Computed values

According to HSE06 hybrid DFT, a Si dangling bond with three N back-bonds plus an added F atom near the interface between Si3N4 and GaN(1-100) (4.5 angstroms inside the Si3N4 (amorphous) from interface 1) (remark: one site in one model; shallow levels aren't counted; a lower structure may be missing) has a thermodynamically stable charge state for all Fermi levels in the GaN gap of 0.00 e.